Calculated properties

Formula; Space group; Case; Functional; Remark; Highest zone-center phonon [cm-1]; measured
antifluorite Li2Te; -; at a pressure of 4 GPa; DFT-PBEsol; without LO-TO splitting; 356; -
ZrWC2; P-6m2; -; PET-OMat-S (machine-learned potential); without LO-TO splitting; 728; -
RuNiAl2; P4/mmm; +1.6% [001] uniaxial strain; RPBE; without LO-TO splitting; 349; -
1T-ZrSe2; P-3m1; cell parameters taken from SnSe2; PBE+D3(BJ); without LO-TO splitting; 232; -
InGaO3; R-3; -; PBE+D3(BJ); without LO-TO splitting; 625; -
CeTiO2S; P4/mmm; -; MACE-MPA-0 (machine-learned potential); without LO-TO splitting; 413; -
TiW; Cmmm; +1% biaxial strain parallel to (010); PET-OMAD-S (machine-learned potential); without LO-TO splitting; 228; -
KSrCO3F; P-6m2; -; DFT-r2SCAN; without LO-TO splitting; 1442; -
TaNbSb2; Imm2; -; DFT (LDA); without LO-TO splitting; 245; -
ScIn2GaO6; R3; -; SevenNet-l3i5+D3(BJ) (machine-learned potential); without LO-TO splitting; 615; -
half-Heusler ScPdSb; -; (110)-plane biaxial strain: +2.25%, cell clamped out of plane; DFT-PBE; without LO-TO splitting; 188; -
C; R-3m; -1% [11-20] uniaxial strain; DFT (LDA); without LO-TO splitting; 1671; unstrained C (diamond, Fd-3m): highest zone-centre phonon = 1332.3 cm⁻¹ (triply degenerate, only first-order mode, Raman)